Within r²SCAN, BaMgAu2Al2 (P-3m1) is found to have a lowest optical phonon at the zone centre (negative if imaginary) of 58.22 cm⁻¹.